Computed values

K₄AuHCl₂ in P2/m was studied in PBEsol+D3, where its V/N equals 29.8 Å3/atom.